r²SCAN+rVV10 predicts that a top Ga atom (originally bonded to 3 N and 2 Cl) carrying 1 C2H5 (the surface has 1 Cl fewer) on 3/4-ML Cl-covered GaN(0001) (ML = one Cl per top Ga) (surface unit cell of 1.05 nm²) (remark: the polar slab has an unscreened field) has a q_Bader(Ga) of 1.49 e, an overall QTAIM (Bader) charge of the ligands of -0.33 e, an outward displacement Δz of the gallium atom of 0.15 angstrom, a smallest bond length linking the gallium atom to the surface of 1.99 angstrom and a residual coordination number of the Ga atom to the surface of 3.